* Fe₁₄IrGa [Cmmm]: r2SCAN first-neighbor distance r(Fe–Fe) 2.45 Å, closest Fe–Ga contact distance 2.51 Å, closest Fe–Ir contact distance 2.51 Å
* SrIn₇ [Fm-3m]: r2SCAN first-neighbor distance r(In–In) 3.38 Å, closest Sr–In contact distance 3.38 Å
* CaSeO3 [Pnma]: r2SCAN closest Se–O contact distance 1.71 Å, closest Ca–O contact distance 2.35 Å
* Hf₂ZnGa [Amm2]: r2SCAN closest Zn–Ga contact distance 2.53 Å, closest Hf–Zn contact distance 2.80 Å, closest Hf–Ga contact distance 2.81 Å
* RbTaTeO₆ [P-31c]: r2SCAN closest Te–O contact distance 1.94 Å, closest Ta–O contact distance 2.00 Å, closest Rb–O contact distance 2.92 Å
* LaGaGe [Cc]: r2SCAN closest Ga–Ge contact distance 2.45 Å, closest La–Ga contact distance 3.15 Å
* TbPt2In [P63/mmc]: r2SCAN closest Pt–In contact distance 2.75 Å, closest Tb–Pt contact distance 2.99 Å
* MgPt2Au [I4/mmm]: r2SCAN closest Mg–Au contact distance 2.82 Å, first-neighbor distance r(Pt–Pt) 2.82 Å
* LaAgIn₂ [Cmcm]: r2SCAN closest Ag–In contact distance 2.71 Å, closest La–Ag contact distance 3.41 Å
* Ca2Mg [I4/mmm]: r2SCAN closest Ca–Mg contact distance 3.44 Å
* Sr₁₀Mg₄FeMo₅O₃₀ [P-1]: r2SCAN+U closest Mo–O contact distance 1.89 Å, closest Fe–O contact distance 2.04 Å, closest Mg–O contact distance 2.05 Å, closest Sr–O contact distance 2.59 Å
* GdAg₆O₈Cl [Fm-3m]: r2SCAN closest Ag–O contact distance 2.08 Å, closest Gd–O contact distance 2.41 Å, closest Ag–Cl contact distance 3.51 Å
* Rb3Ag2Cl5 [Immm]: r2SCAN+rVV10 closest Ag–Cl contact distance 2.55 Å, closest Rb–Cl contact distance 3.28 Å
* C13H15N3O8 [P-1]: r2SCAN+rVV10 closest H–O contact distance 0.97 Å, closest H–N contact distance 1.04 Å, closest C–H contact distance 1.08 Å, closest C–O contact distance 1.23 Å, closest C–N contact distance 1.32 Å, first-neighbor distance r(C–C) 1.38 Å
* Hf3Ir2In3 [P-62m]: r2SCAN closest Hf–Ir contact distance 2.77 Å, closest Ir–In contact distance 2.96 Å
* Cs2S2O6 [P63mc]: r2SCAN closest S–O contact distance 1.46 Å, closest Cs–O contact distance 3.16 Å
* YMg4Zn2 [P42/mnm]: r2SCAN closest Mg–Zn contact distance 2.70 Å, closest Y–Zn contact distance 3.29 Å
* Nb₂MoMn [Fm-3m]: r2SCAN closest Nb–Mn contact distance 2.73 Å, closest Nb–Mo contact distance 2.73 Å
* CaMg₂Pd₃ [P4/mmm]: r2SCAN closest Mg–Pd contact distance 2.73 Å, closest Ca–Pd contact distance 3.02 Å
* K4CrCl6 [P4/mnc]: r2SCAN+U+rVV10 closest Cr–Cl contact distance 2.37 Å, closest K–Cl contact distance 3.10 Å
* KPb₂MnBr₈ [P2/m]: r2SCAN+U+rVV10 closest Mn–Br contact distance 2.59 Å, closest Pb–Br contact distance 2.95 Å, closest K–Br contact distance 3.12 Å
* Pd₂PtAg₅ [Immm]: r2SCAN closest Pd–Ag contact distance 2.66 Å, first-neighbor distance r(Ag–Ag) 2.72 Å, first-neighbor distance r(Pt–Pt) 2.77 Å
* Sr₂Pt₄AgSn₃ [P-4m2]: r2SCAN closest Pt–Sn contact distance 2.61 Å, closest Pt–Ag contact distance 2.72 Å, closest Sr–Pt contact distance 3.45 Å
* SrMgPtGe₂ [I-4m2]: r2SCAN first-neighbor distance r(Ge–Ge) 2.54 Å, closest Mg–Ge contact distance 2.63 Å, closest Pt–Ge contact distance 2.63 Å, closest Sr–Ge contact distance 3.29 Å